{"compound": "Ta-Rh-Cu compound TaRhCu4", "space_group": "F-43m", "method": "r2SCAN", "Poisson's ratio (Hill average)": 0.320, "longitudinal speed of sound in a polycrystal [km/s]": 5.315, "transverse speed of sound in a polycrystal [km/s]": 2.732, "elastic Debye temperature [K]": 391.8}
{"compound": "Ba-Ni-Sn compound BaNiSn", "space_group": "P2_13", "method": "PBEsol", "Poisson's ratio (Hill average)": 0.338, "longitudinal speed of sound in a polycrystal [km/s]": 3.447, "transverse speed of sound in a polycrystal [km/s]": 1.705, "elastic Debye temperature [K]": 190.4}
{"compound": "Zr-Mn-Cu compound ZrMnCu4", "space_group": "F-43m", "method": "PET-OMat-S (machine-learned potential)", "Poisson's ratio (Hill average)": 0.307, "longitudinal speed of sound in a polycrystal [km/s]": 4.796, "transverse speed of sound in a polycrystal [km/s]": 2.531, "elastic Debye temperature [K]": 350.4}
{"compound": "Be8Se7O", "space_group": "P3m1", "method": "PBEsol", "Poisson's ratio (Hill average)": 0.233, "longitudinal speed of sound in a polycrystal [km/s]": 6.126, "transverse speed of sound in a polycrystal [km/s]": 3.615, "elastic Debye temperature [K]": 479.1}
{"compound": "Co-Pt-Al compound CoPtAl2", "space_group": "P2_1", "method": "r2SCAN", "Poisson's ratio (Hill average)": 0.265, "longitudinal speed of sound in a polycrystal [km/s]": 5.684, "transverse speed of sound in a polycrystal [km/s]": 3.214, "elastic Debye temperature [K]": 447.4}
{"compound": "Co5GaBC", "space_group": "Imm2", "method": "PBEsol", "Poisson's ratio (Hill average)": 0.317, "longitudinal speed of sound in a polycrystal [km/s]": 6.682, "transverse speed of sound in a polycrystal [km/s]": 3.457, "elastic Debye temperature [K]": 545.4}
{"compound": "Ti-Mo-Cu compound Ti3MoCu2", "space_group": "P4/mmm", "method": "PBEsol", "Poisson's ratio (Hill average)": 0.369, "longitudinal speed of sound in a polycrystal [km/s]": 5.476, "transverse speed of sound in a polycrystal [km/s]": 2.497, "elastic Debye temperature [K]": 344.0}
{"compound": "radium lutetium molybdenum oxide Ra2LuMoO6", "space_group": "Fm-3m", "method": "PBEsol", "Poisson's ratio (Hill average)": 0.257, "longitudinal speed of sound in a polycrystal [km/s]": 5.406, "transverse speed of sound in a polycrystal [km/s]": 3.092, "elastic Debye temperature [K]": 419.0}
{"compound": "KNaTaNbS6", "space_group": "P1", "method": "PBEsol", "remark": "doubtful", "Poisson's ratio (Hill average)": 0.316, "transverse speed of sound in a polycrystal [km/s]": 1.928, "elastic Debye temperature [K]": 228.8}
{"compound": "Nb-Ru-Cu compound NbRuCu4", "space_group": "F-43m", "method": "PBEsol", "Poisson's ratio (Hill average)": 0.325}
{"compound": "Cr3Pd", "space_group": "Pm-3n", "method": "PBEsol", "Poisson's ratio (Hill average)": 0.384, "longitudinal speed of sound in a polycrystal [km/s]": 6.218, "transverse speed of sound in a polycrystal [km/s]": 2.698, "elastic Debye temperature [K]": 394.7}
{"compound": "strontium gallate", "space_group": "Fd-3m", "method": "MACE-MPA-0 (machine-learned potential)", "Poisson's ratio (Hill average)": 0.391}
{"compound": "Ca4Ru4B3C", "space_group": "I4mm", "method": "r2SCAN", "remark": "doubtful", "Poisson's ratio (Hill average)": 0.231}
{"compound": "Ir-Rh-Zn-Al compound IrRhZnAl", "space_group": "P-43m", "method": "r2SCAN", "Poisson's ratio (Hill average)": 0.278, "longitudinal speed of sound in a polycrystal [km/s]": 5.612, "transverse speed of sound in a polycrystal [km/s]": 3.114, "elastic Debye temperature [K]": 435.5}
{"compound": "bismuth indium fluoride BiInF6", "space_group": "R-3", "method": "PBEsol", "remark": "doubtful", "Poisson's ratio (Hill average)": -0.016}
{"compound": "Sc-Co-Rh-Sn compound Sc2Co3RhSn2", "space_group": "Fmmm", "method": "r2SCAN", "Poisson's ratio (Hill average)": 0.274, "longitudinal speed of sound in a polycrystal [km/s]": 5.396, "transverse speed of sound in a polycrystal [km/s]": 3.011, "elastic Debye temperature [K]": 400.3}